DFT results

1. tetragonal Ta2NbRu3 (space group No. 123): vdW-DF-cx electronic density of states near the Fermi level (within about 0.2 eV) 0.731 states/eV per atom